First-principles data

At the r2SCAN+rVV10 level, Sc3Pb [No. 194] shows an atomic volume of 23.3 Å³/atom. According to PBEsol, In2AlGaN3Sb [No. 6] has an atomic volume of 16.7 Å³/atom. At the MS-B86bl level, Sr2SiO4 [P21/m] shows an atomic volume of 15.6 Å³/atom. According to PBEsol, Ga2NP [No. 160] (+3% equibiaxial strain in (0001)) has an atomic volume of 16.2 Å³/atom.